{"formula": "NbOCl3(010) surface", "sg": "No. 9", "case": "terminated at a different atomic plane", "xc": "r2SCAN+rVV10", "surface energy γ [J m⁻²]": 0.2}
{"formula": "RhPtGe(101) surface", "sg": "No. 62", "xc": "r2SCAN meta-GGA", "surface energy γ [J m⁻²]": 1.8}
{"formula": "ThS2(111) surface", "sg": "No. 225", "xc": "r2SCAN+rVV10", "surface energy γ [J m⁻²]": 0.7}
{"formula": "ZnAl2Rh2O7(10-14) surface", "sg": "No. 160", "xc": "r2SCAN meta-GGA", "remark": "may be polar", "surface energy γ [J m⁻²]": 2.2}
{"formula": "TaAlB4(0001) surface", "sg": "No. 191", "xc": "r2SCAN meta-GGA", "surface energy γ [J m⁻²]": 1.3}
{"formula": "YPd2Si(201) surface", "sg": "No. 62", "xc": "r2SCAN meta-GGA", "surface energy γ [J m⁻²]": 1.4}
{"formula": "LaRh2Si2(001) surface", "sg": "No. 139", "case": "terminated at a different atomic plane", "xc": "r2SCAN meta-GGA", "surface energy γ [J m⁻²]": 1.4}
{"formula": "CsLaRh4Ge4(001) surface", "sg": "No. 129", "case": "terminated at a different atomic plane", "xc": "r2SCAN meta-GGA", "surface energy γ [J m⁻²]": 0.5}
{"formula": "SrSeCl(20-1) surface", "sg": "No. 12", "xc": "vdW-DF-cx", "surface energy γ [J m⁻²]": 0.2}
{"formula": "Th2Ga", "sg": "I4/mcm", "case": "(101) surface", "xc": "DFT (PBE)", "surface energy γ [J m⁻²]": 1.2}
{"formula": "HT-TiPtGe(100) surface", "xc": "r2SCAN meta-GGA", "surface energy γ [J m⁻²]": 1.9}
{"formula": "L10 PtHg(100) surface", "xc": "DFT (PBE)", "surface energy γ [J m⁻²]": 0.7}
{"formula": "CaLaRh2Ge2(001) surface", "sg": "No. 129", "xc": "r2SCAN meta-GGA", "surface energy γ [J m⁻²]": 0.5}
{"formula": "cubic BaSnO3", "sg": "Pm-3m", "case": "(210) surface", "xc": "r2SCAN+rVV10", "surface energy γ [J m⁻²]": 1.6}
{"formula": "ilmenite-type CuVO3(0001) surface", "sg": "No. 148", "xc": "r2SCAN+rVV10", "surface energy γ [J m⁻²]": 0.8}
{"formula": "CaThIr(201) surface", "sg": "No. 62", "xc": "r2SCAN+rVV10", "surface energy γ [J m⁻²]": 1.1}
{"formula": "Sc2RuAl(331) surface", "sg": "No. 225", "xc": "r2SCAN+rVV10", "surface energy γ [J m⁻²]": 1.8}
{"formula": "SrTaAsS(0001) surface", "sg": "No. 186", "xc": "r2SCAN meta-GGA", "remark": "may be polar", "surface energy γ [J m⁻²]": 1.1}
{"formula": "LaBSe3(010) surface", "sg": "No. 14", "xc": "r2SCAN+rVV10", "surface energy γ [J m⁻²]": 0.5}
{"formula": "rock-salt PbTe(311) surface", "xc": "r2SCAN+rVV10", "surface energy γ [J m⁻²]": 0.4}
{"formula": "Heusler YPd2Pb(111) surface", "xc": "r2SCAN+rVV10", "surface energy γ [J m⁻²]": 1.4}
{"formula": "GeIrS(010) surface", "sg": "No. 29", "xc": "r2SCAN+rVV10", "surface energy γ [J m⁻²]": 1.1}
{"formula": "Ba2Ni2Ga3Si(100) surface", "sg": "No. 8", "case": "non-spin-polarized", "xc": "r2SCAN meta-GGA", "surface energy γ [J m⁻²]": 0.7}
{"formula": "Ti2GaN MAX phase(20-23) surface", "xc": "r2SCAN meta-GGA", "surface energy γ [J m⁻²]": 2.1}
{"formula": "YPt(221) surface", "sg": "No. 221", "xc": "r2SCAN+rVV10", "surface energy γ [J m⁻²]": 1.4}
{"formula": "LiMgPtSn", "sg": "F-43m", "case": "(110) surface", "xc": "r2SCAN+rVV10", "surface energy γ [J m⁻²]": 1.1}
{"formula": "Na2Ce2RhAs3(0001) surface", "sg": "No. 194", "xc": "r2SCAN+rVV10", "surface energy γ [J m⁻²]": 0.3}
{"formula": "Cr3Si-type Nb3Rh(210) surface", "xc": "DFT (PBE)", "surface energy γ [J m⁻²]": 2.5}
{"formula": "Li2Lu2Cu2P3(0001) surface", "sg": "No. 164", "xc": "r2SCAN meta-GGA", "surface energy γ [J m⁻²]": 1.0}
{"formula": "TiCoCuSn(331) surface", "sg": "No. 216", "xc": "r2SCAN meta-GGA", "remark": "may be polar", "surface energy γ [J m⁻²]": 1.7}
{"formula": "ThAu2(10-11) surface", "sg": "No. 191", "xc": "r2SCAN+rVV10", "surface energy γ [J m⁻²]": 1.4}
{"formula": "Hf4CS(0001) surface", "sg": "No. 160", "case": "terminated at a different atomic plane", "xc": "r2SCAN meta-GGA", "surface energy γ [J m⁻²]": 1.9}